Computed values

* orthorhombic Hf3Co2Si3 (Cmcm, orthorhombic), Ti_Hf (15-fold site), 16.7% Ti: DFT-PBEsol density of electronic states g(E) within roughly 0.4 eV on either side of the Fermi level 0.745 states/eV per atom
* CdHgS2 (P-4m2), Zn substituting for Cd, 1 in 8: HSE06@PBE calculated largest spacing between adjacent energy levels near the Fermi level 1.171 eV, calculated HOMO-LUMO energy gap ΔEHL 1.171 eV